When tetragonal In₃Zr in No. 139 is calculated with DFT (LDA) (remark: without LO-TO splitting), the ω_max(Γ) is 191 cm^-1.
We ran optPBE-vdW on monoclinic In₂Cu₂SO₃ in No. 8 and found that its E_f is -1.02 eV per atom.